DFT results

GaInS$_{2}$ [R3m] / MACE-MPA-0 (machine-learned potential) / wavenumber of the lowest-lying optical phonon at the Brillouin zone centre (negative if imaginary): 35.14 cm⁻¹